Computed values

r2SCAN molecular dynamics gives the recoil ejection of N from the surface of initially bare Mo(110), then modified (added N: 1.2 per nm²) (kick along the outward normal to the N atom, which has 4 N-Mo bonds to the surface and is outermost, 0.84 nm² cell at 0 K, one trajectory after a recoil of 6.955 eV) a rise of the N (at 5.74 fs) of 0.53 Å, a rise of the N (at 13.21 fs) of 1.06 Å, a rise of the N (at 25.07 fs) of 1.57 Å, a rise of the N (at 41.5 fs) of 2.07 Å and a rise of the N (at 61.15 fs) of 2.53 Å.